Calculated properties

formula & space group & system & functional & remark & result \\
\hline
SnGe2C & R3m & at 2 GPa & DFT-HSE06 & - & density of states within about 0.2 eV of the Fermi energy 0.019 states/eV per atom \\
ordered HfIn$_{0.5}$Ga$_{0.5}$ & Amm2, orthorhombic & - & DFT-r2SCAN & - & volume per atom 20.1 Å³/atom \\
chalcopyrite LiInTe2 & I-42d & - & DFT (LDA) & - & volume per atom 31.1 Å³/atom \\
Na$_{3}$Ag$_{3}$Sb$_{2}$ & R$\bar{3}$m, rhombohedral & +2% uniaxial strain parallel to [0001] & DFT-HSE06 & - & calculated smallest valence-to-conduction band gap at the same k-point 1.091 eV; total energy per atom referenced to zero strain 1.222 meV per atom; uniaxial stress σ (positive in tension) 0.729 GPa \\
Mg$_{3}$Y$_{2}$La & P4/mmm, tetragonal & cell parameters taken from Mg$_{3}$Y$_{2}$Sc & rMS-RPBEl & - & calculated VBM–CBM gap 0.00 eV \\
ScInPbCl$_{6}$ & P312, trigonal & - & DFT-r2SCAN & - & lowest zone-centre optic mode frequency (negative when imaginary) -29.67 cm⁻¹ \\
Al$_{2}$PAsO$_{8}$ & Cmmm, orthorhombic & - & r2SCAN+D3(BJ) & without LO-TO splitting & highest phonon wavenumber at q = 0 (without LO–TO splitting) 904 cm⁻¹ \\
Sr$_{4}$AsBiO & I4mm, tetragonal & - & PBEsol+D3 & - & average electron effective mass 0.19 mₑ \\